Simulation summary

Formula & System & Theory & Remark & Result \\
\hline
perovskite SrTiO$_3$ with 1 Sr replaced by Ba in a supercell of 4 formula units & (001) film at +2% biaxial strain, space group Pm, pseudocubic axes a ≤ b, single domain at 0 K and fixed strain & DFT-PBEsol & the same calculation in r2SCAN+rVV10 missed its lab check; functionals give different space groups; for one orientation of the dopants; the cell is polar, so this may be a frozen ferroelectric's response; omits the quantum motion that keeps real SrTiO3 non-polar & effective dielectric constant perpendicular to the film plane over a ±1 MV/cm field range 96.8; out-of-plane polarization change ΔP$_⊥$ under an applied field of 1 MV/cm 8.48 μC/cm²; electrostatic energy density stored at 1 MV/cm along the film normal 4.05 J/cm³ \\
a-HfO$_2$ (6.7 OH/nm²) & tetrakis(ethylmethylamido)hafnium adsorbed on a full inhibitor layer of aniline (bound by aniline + OH* → C6H6N* + H2O; 4.2 per nm²), less one molecule per cell,, supercell area 1.19 nm², p$_{gas}$ = 10 Pa & transition-state theory on optB88-vdW//r2SCAN+rVV10 & not checked against measurements; crowded by its periodic images; one patch of a glass that a learned potential made; with estimated vibrations & log10 of the equilibrium fractional coverage by the intact molecule at 250 °C, ignoring reactions -5.1 \\
surface reaction N(CH$_3$)$_2$(ads) + NH$_3$(ads) → HN(CH$_3$)$_2$(ads) + NH$_2$(ads) on Mo(321) & - & RPBE//rev-vdW-DF2 & - & barrier height from the separately adsorbed reactants 0.99 eV \\
methylated amorphous SiO$_2$ with 2.8 Si-CH$_3$/nm² and 1.4 OH/nm² (model of SiOCH) & MoCl5 adsorbed, surface cell area 1.45 nm² & r2SCAN+rVV10 & one patch of a glass that a learned potential made; the slab may have a lower form & nearest-neighbour distance from the molecule's Mo to surface O 2.27 Å; nearest-neighbour distance from the molecule's Cl to surface H 2.47 Å; percentage elongation of the most stretched Mo-Cl bond of the adsorbate 5 %; net charge of the adsorbed molecule by Bader charge analysis -0.06 e \\